1. AlB2-type BaGa2 (11-20) (space group P6/mmm, No. 191), 17.5 Å film: r2SCAN meta-GGA E_surf 0.89 J/m2
2. UCuSb2 (space group P4/nmm), (101) surface, 7.8 Å film: DFT (PBEsol) WF 4.37 eV
3. Pb5STe4 (space group C2/m): DFT (PBEsol) Hill shear modulus 27.17 GPa, E_Hill 68.33 GPa, polycrystalline Poisson's ratio ν (Hill average) 0.257, isotropic aggregate VP 3.171 km/s, shear sound speed (polycrystalline) 1.813 km/s
4. Co2PdNi5 (space group Pbam), neutral Pd vacancy, 32-atom cell: r2SCAN meta-GGA density of states within about 0.4 eV of the Fermi energy 1.086 states/eV per atom, spin polarization ratio near the Fermi energy -74.79 %, net μ_spin per cell 32.09 Bohr magnetons, highest spin moment of any atom 2.147 Bohr magnetons
5. tetragonal Ba2AgCuTe2F2 (space group P-4m2, No. 115): r2SCAN meta-GGA lattice constant a 4.501 Å, c 9.521 Å
6. cubic Ta2CrRu intermetallic (space group Fm-3m, No. 225), Au_Ru, 1 in 8: r²SCAN+rVV10 energy of substitution 2.31 eV
7. Ti5Si3 (space group P63/mcm), Cr substituting for Ti (15-fold site), 1 in 20: r2SCAN meta-GGA (remark: doubtful) net μ_spin per cell 2.814 Bohr magnetons
8. monoclinic Ag2SiSe3 (space group Cm, No. 8): DFT (PBEsol) V/N 24.0 Å^3/atom